crystal & symmetry & system & functional & remark & result \\
\hline
Ta3 W2 & #69 & on the lattice of W2Mo3 & r2SCAN meta-GGA & - & avg. NN distance r$_{NN}$ 2.697 angstrom; average distance from the Ta site to its 8 nearest neighbors 2.752 angstrom \\
o-HfO$_2$ & #29 & - & DFT (PBE) & doubtful & avg. NN distance r$_{NN}$ 2.082 angstrom; a 5.287 angstrom; b 5.074 angstrom; cell parameter along the c axis 5.102 angstrom; average distance from the Hf site to its 7 nearest neighbors 2.166 angstrom \\
Ni3 Pd1 & #221 & on the lattice of PdPt3 & DFT (PBEsol) & - & avg. NN distance r$_{NN}$ 2.760 angstrom; average distance from the Ni site to its 12 nearest neighbors 2.760 angstrom \\
Ga1 In3 N4 & #6 & +3% uniaxial strain along [010], other dimensions held & r2SCAN meta-GGA & - & avg. NN distance r$_{NN}$ 2.071 angstrom; distance from gallium to the closest atom in its first coordination shell 1.957 angstrom; longest Ga–X distance (X = first-shell neighbor) 2.073 angstrom \\
α-GeSe & Pnma & -4.5% uniaxial strain along [001], other dimensions held & rev-vdW-DF2 & - & avg. NN distance r$_{NN}$ 2.579 angstrom; distance from germanium to the closest atom in its first coordination shell 2.579 angstrom; longest Ge–X distance (X = first-shell neighbor) 2.615 angstrom \\
Bi2 Br1 Cl4 I1 & - & atomically thin sheet, +1% biaxial strain in its plane & DFT (PBEsol) & - & avg. NN distance r$_{NN}$ 2.770 angstrom; thickness between the outermost atoms 3.604 angstrom; distance from bismuth to the closest atom in its first coordination shell 2.697 angstrom; longest Bi–X distance (X = first-shell neighbor) 3.064 angstrom \\
B3 P4 Sb1 & #115 & on the lattice of B3AlP4 & DFT (PBEsol) & - & avg. NN distance r$_{NN}$ 2.007 angstrom; average distance from the Sb site to its 4 nearest neighbors 2.514 angstrom \\
1T-TiTe2 & P-3m1 & -2.4% biaxial strain in the (0001) plane, other dimensions held & r²SCAN+D3(BJ) & - & avg. NN distance r$_{NN}$ 2.741 angstrom; distance from titanium to the closest atom in its first coordination shell 2.741 angstrom; longest Ti–X distance (X = first-shell neighbor) 2.741 angstrom \\
hexagonal GdH$_3$O$_3$ & - & +1% biaxial strain in the (0001) plane, other dimensions held & DFT (PBE) & - & avg. NN distance r$_{NN}$ 1.187 angstrom; distance from gadolinium to the closest atom in its first coordination shell 2.468 angstrom; longest Gd–X distance (X = first-shell neighbor) 2.820 angstrom \\
Pb1 Si3 Sn4 & #25 & on the lattice of Sn4GeSi3 & r2SCAN meta-GGA & - & avg. NN distance r$_{NN}$ 2.552 angstrom; average distance from the Pb site to its 4 nearest neighbors 2.772 angstrom \\
Ge2 O6 Sn1 & #21 & on the lattice of SnSi2O6 & DFT (PBE) & doubtful & avg. NN distance r$_{NN}$ 1.739 angstrom; average distance from the Ge site to its 4 nearest neighbors 1.717 angstrom \\
Na9 Sn4 & #63 & +1.5% shear strain between [010] and [001] & DFT (PBE) & - & avg. NN distance r$_{NN}$ 3.158 angstrom; distance from tin to the closest atom in its first coordination shell 2.847 angstrom; longest Sn–X distance (X = first-shell neighbor) 3.382 angstrom \\
Al1 In1 P2 & #156 & +1% biaxial strain in the (0001) plane, other dimensions held & DFT (PBE) & - & avg. NN distance r$_{NN}$ 2.459 angstrom; distance from phosphorus to the closest atom in its first coordination shell 2.390 angstrom; longest P–X distance (X = first-shell neighbor) 2.596 angstrom \\
Al4 Nb1 Sb4 Sc2 V1 & #21 & +1.6% biaxial strain in the (010) plane, other dimensions held & DFT (PBEsol) & - & avg. NN distance r$_{NN}$ 2.787 angstrom; distance from aluminum to the closest atom in its first coordination shell 2.778 angstrom; longest Al–X distance (X = first-shell neighbor) 3.633 angstrom \\
Cd5 F5 Li1 O3 & #160 & +1% biaxial strain in the (0001) plane, other dimensions held & DFT (PBEsol) & - & avg. NN distance r$_{NN}$ 2.165 angstrom; distance from oxygen to the closest atom in its first coordination shell 2.146 angstrom; longest O–X distance (X = first-shell neighbor) 2.253 angstrom \\
Si4 Ti3 Zr1 & #47 & on the lattice of NbTi3Si4 & DFT-LDA & - & avg. NN distance r$_{NN}$ 2.557 angstrom; average distance from the Zr site to its 12 nearest neighbors 2.761 angstrom \\